Simulation summary

alpha-Al₂O₃ [R3̄c, #167], Cl_O-F_O associate, in its lowest form at each charge by HSE (remark: the pair may not be bound; not checked against measurements) -> relaxation volume in charge state +2 with the Fermi level at the valence band maximum 15.6 Å³, relaxation volume at charge +2, Fermi level at the bottom of the conduction band 32.0 Å³, gradient of formation energy against tensile biaxial strain, (001) plane, charge +2, p-type limit (EF at VBM) -134 meV/%, rate of change of the formation energy with uniaxial-stress tensile strain along [100], q = +2, Fermi energy at the valence band edge, lowest value over orientations -91 meV/%, strain coefficient of the formation energy (tension positive) for uniaxial loading along [100] with free lateral relaxation, most positive over orientations, charge +2, Fermi level at EV -24 meV/%
β-Si₃N₄, Hf_Si-P_Si associate, in its lowest form at each charge by DD-r²SCAN (remark: not checked against measurements) -> relaxation volume in charge state +1 with the Fermi level at the valence band maximum 8.8 Å³, relaxation volume at charge +1, Fermi level at the bottom of the conduction band 11.0 Å³, gradient of formation energy against tensile biaxial strain, (001) plane, charge +1, p-type limit (EF at VBM) -207 meV/%, rate of change of the formation energy with uniaxial-stress tensile strain along [100], q = +1, Fermi energy at the valence band edge, lowest value over orientations -154 meV/%, strain coefficient of the formation energy (tension positive) for uniaxial loading along [100] with free lateral relaxation, most positive over orientations, charge +1, Fermi level at EV -10 meV/%